Formula; Space group; Case; Functional; Remark; Substitution energy [eV]
fluorite-type PtAl2; #225; Li substituting for Al (Li_Al), site fraction 1/16; SevenNet-l3i5 (machine-learned potential); -; 0.62
Mg8YZn4; #139; Cu substituting for Mg (Cu_Mg) (14-fold site), site fraction 1/32; HSE06 hybrid DFT; doubtful; 0.26
NbCu2Zn3; #123; Sn substituting for Zn (Sn_Zn) (14-fold site), site fraction 1/12; optPBE-vdW; doubtful: it includes the strain energy of another functional's geometry; 0.61
chalcopyrite MgGeAs2; -; Au substituting for Mg (Au_Mg), site fraction 1/8; HSE06 hybrid DFT; doubtful: it includes the strain energy of another functional's geometry; 1.98
BaSr2Ti3O9; P-3m1; Zr substituting for Ti (site 1 of 2), 1 in 6; PET-MAD-S 1.6 (machine-learned potential); -; -0.45
A15 Nb3Sn; -; Ag substituting for Sn (Ag_Sn), site fraction 1/8; DFT (PBEsol); -; 1.85
delafossite YCuO2; #166; In substituting for Cu (In_Cu), site fraction 1/13; r2SCAN meta-GGA; -; 0.51
Mg2NiCu; #225; Fe substituting for Cu (Fe_Cu), site fraction 1/8; SCAN+rVV10; doubtful: it includes the strain energy of another functional's geometry; 1.17
TiS3; P21/m; Te substituting for S (site 2 of 3), 1 in 24; SCAN; doubtful: it includes the strain energy of another functional's geometry; 0.85
ZrNi2Si2; #139; Li substituting for Ni (Li_Ni), site fraction 1/10; HSE06 hybrid DFT; -; 0.91
ordered In0.4Al0.6P0.4As0.6; #8; Sn substituting for Al (Sn_Al) (next to 1 As and 3 P), site fraction 1/15; HSE06 hybrid DFT; doubtful: it includes the strain energy of another functional's geometry; 2.28
ScInGaN3; #156; Cd substituting for Sc (Cd_Sc) (site 2 of 2), site fraction 1/6; r²SCAN+D3(BJ); doubtful: it includes the strain energy of another functional's geometry; 6.14
Cu2HgGeS3Se; #8; Te substituting for Se (Te_Se), site fraction 1/4; r2SCAN meta-GGA; -; 0.56
ordered CuIn0.5Al0.5Se2; #121; Cd substituting for In (Cd_In), site fraction 1/4; r²SCAN-L; doubtful: it includes the strain energy of another functional's geometry; 0.22
geikielite (MgTiO3); -; Sn substituting for Ti (Sn_Ti), site fraction 1/8; DFT (PBEsol); -; 4.72
stannite Cu2HgGeS4; I-42m; Pt substituting for Cu, 1 in 8; HSE06 hybrid DFT; doubtful: it includes the strain energy of another functional's geometry; 2.08
Y4FeZn3; #123; Ga substituting for Zn (Ga_Zn) (14-fold site), site fraction 1/12; DFT (PBEsol); -; -0.64
Pt2Zn3Sn2; P63/mmc; Ag substituting for Zn (9-fold site), 1 in 18; r²SCAN+SOC; doubtful: it includes the strain energy of another functional's geometry; 0.85
MgCd5SeTe5; #6; S substituting for Te (S_Te) (site 1 of 5), site fraction 1/10; r2SCAN meta-GGA; -; -0.37
Ir3Ga2Al; #123; In substituting for Ga (In_Ga), site fraction 1/8; r2SCAN meta-GGA; -; 0.98
La7Pt2Te2; Imm2; Sr substituting for La (3-fold site), 1 in 21; HSE06 hybrid DFT; -; 0.31
Cu4MnTe4; #121; Fe substituting for Mn (Fe_Mn), site fraction 1/4; r2SCAN meta-GGA; -; 0.85
Hf2ZnC; #194; Si substituting for C (Si_C), site fraction 1/8; r2SCAN meta-GGA; -; 3.28
1T-PtSe2; #164; Ta substituting for Pt (Ta_Pt), site fraction 1/18; r²SCAN+SOC; doubtful: it includes the strain energy of another functional's geometry; -0.53
In2NP; #156; Ge substituting for In (Ge_In) (site 2 of 6), site fraction 1/18; r²SCAN+D3(BJ); doubtful: it includes the strain energy of another functional's geometry; -0.12
ordered W0.5Mo0.5STe; #11; Sb substituting for Mo (Sb_Mo), site fraction 1/4; optB88-vdW; doubtful: it includes the strain energy of another functional's geometry; 3.91
Ni6SiSb; P4/mmm; Cu substituting for Si, 1 in 4; SevenNet-l3i5 (machine-learned potential); -; 1.83
Heusler FeCo2Ge; Fm-3m; Cu substituting for Fe, 1 in 8; PET-OMat-S (machine-learned potential); -; 0.21
Ti2Rh; #139; Na substituting for Rh (Na_Rh), site fraction 1/9; HSE06 hybrid DFT; -; 4.90
RbCu2I3; #62; Sr substituting for Rb (Sr_Rb), site fraction 1/8; vdW-DF2; doubtful: it includes the strain energy of another functional's geometry; 0.83
NbS; #164; C substituting for S (C_S), site fraction 1/18; DFT (PBEsol); -; 1.82
Sc7P3; #186; W substituting for Sc (W_Sc) (site 1 of 3), site fraction 1/28; HSE06 hybrid DFT; -; 0.85